Crystal  Case  Functional  Remark  Result
ferroelectric lithium metaniobate  Na_Nb, with the pure elements as reservoirs  HSE06  a hybrid suits this metal reservoir poorly; not checked against measurements  most stable charge state with the Fermi level at midgap -4 e; energy of formation for net charge +3 with the electron chemical potential at the VBM 5.94 eV; energy of formation for net charge +2 with the electron chemical potential at the VBM 7.51 eV; energy of formation for net charge +1 with the electron chemical potential at the VBM 9.14 eV; energy of formation for net charge 0 with the electron chemical potential at the VBM 10.92 eV; energy of formation for net charge -4 with the electron chemical potential at the VBM 18.94 eV
reaction IrCp(CO)2* → IrCp(CO)* + CO* on Ir(111) precovered with 3.7 NH per nm²  1.61 nm² cell  rev-vdW-DF2  this method missed its lab check on clean surfaces' barriers; the layer has a lower arrangement that the search missed; the search may have missed a lower arrangement of the layer; it binds differently on the clean surface  change in apparent activation energy relative to the clean surface, both measured from the gas phase 0.78 eV
a-In-Ga-O (cation ratio In:Ga = 1:5)  O atom (bonded to 2 In and 1 Ga; to 1 In and 2 Ga without the defect; 3.38 Å from the defect) at an O vacancy (charge +2; the missing O was bonded to 2 Ga; nearest metals Ga at 2.7 Å, Ga at 2.7 Å, Ga at 2.9 Å, Ga at 2.9 Å and Ga at 3.4 Å)  r2SCAN  such values missed their lab check; a learned potential made the glass; includes a lasting rearrangement of the glass; the sign means little, as η is near 1  ¹⁷O quadrupole coupling constant (C_Q) 3.79 MHz; quadrupolar asymmetry parameter ηQ 0.93
monoclinic diarsenic triselenide  Co_As, on the 4e site with 3 Se neighbours at a mean 2.42 Å  DD-RSH-CAM  -  d_min(Co–Se), q = +2 2.46 angstrom; Co displacement from the ideal lattice site, charge state +2 0.97 angstrom; d_min(Co–Se), q = 0 2.43 angstrom; Co displacement from the ideal lattice site, charge state 0 0.48 angstrom; d_min(Co–Se), q = -1 2.45 angstrom; Co displacement from the ideal lattice site, charge state -1 0.48 angstrom